First-principles data

HSE06 predicts that monoclinic VSr2N3 (C2/c, no. 15) has a calculated band gap of 2.55 eV.